Simulation summary

r2SCAN gives trigonal Rh2CuLiTe4 (space group No. 164) a G of 29 GPa and a Young's modulus of 76 GPa.
r2SCAN predicts that EuHfN2 (space group R-3m) has a G of 133 GPa and a Young's modulus of 321 GPa.
PBE predicts that tetragonal Os4CaB4 (space group No. 86) has a G of 84 GPa and a Young's modulus of 226 GPa.
r2SCAN predicts that hexagonal AlZnGd (space group No. 186) has a G of 58.2 GPa and a Young's modulus of 138 GPa.
r2SCAN predicts that ScZr3 (space group P63/mmc) has a G of 46 GPa and a Young's modulus of 117 GPa.
r2SCAN gives orthorhombic GaCuPt (space group No. 44) a G of 42.9 GPa and a Young's modulus of 119 GPa.
r²SCAN+rVV10 predicts that monoclinic HgB2O3F2 (space group No. 8) has a G of 37.2 GPa and a Young's modulus of 90.6 GPa.
r2SCAN predicts that A15 V3Sb (space group Pm-3n) has a G of 86 GPa and a Young's modulus of 225 GPa.
r2SCAN predicts that IrPdPt7Pb (space group I4/mmm) has a G of 62 GPa and a Young's modulus of 169 GPa.
r2SCAN predicts that tetragonal TaTlO3 (space group No. 99) has a G of 33 GPa and a Young's modulus of 86 GPa.
PBE predicts that orthorhombic PdO2 (space group No. 62) has a G of 59 GPa and a Young's modulus of 152 GPa.
PBE gives C15 Pt2La (space group No. 227) a G of 60.1 GPa and a Young's modulus of 158 GPa.
r2SCAN gives monoclinic NiFeP4 (space group No. 4) a G of 126 GPa and a Young's modulus of 302 GPa.
r2SCAN gives rhombohedral Mg2SeS (space group No. 166) a G of 51 GPa and a Young's modulus of 124 GPa.
r²SCAN+U gives wolframite-type MnMoO4 (space group P2/c) a G of 38 GPa and a Young's modulus of 105 GPa.
r2SCAN predicts that EuMg5Bi2Sb2 (space group P-3m1) has a G of 21.5 GPa and a Young's modulus of 55 GPa.
r²SCAN+rVV10 gives monoclinic Tl5RbS3 (space group No. 8) a G of 9 GPa and a Young's modulus of 22 GPa.
r2SCAN gives hexagonal PtNa2P (space group No. 194) a G of 26.1 GPa and a Young's modulus of 65.8 GPa.
r2SCAN predicts that tetragonal PaBC (space group No. 141) has a G of 135.6 GPa and a Young's modulus of 338 GPa.
r2SCAN gives triclinic Rh5GdH4 (space group No. 1) a G of 53 GPa and a Young's modulus of 144 GPa.
r2SCAN gives antiperovskite Sc3InN (space group Pm-3m) a G of 89 GPa and a Young's modulus of 212 GPa.
r2SCAN predicts that tetragonal BaO2 (space group No. 139) has a G of 40 GPa and a Young's modulus of 102 GPa.
r2SCAN gives tetragonal Zn4Pt2MgNa (space group No. 123) a G of 26 GPa and a Young's modulus of 72 GPa.
r²SCAN+rVV10 gives CsLaTe2 (space group R-3m) a G of 15 GPa and a Young's modulus of 39 GPa.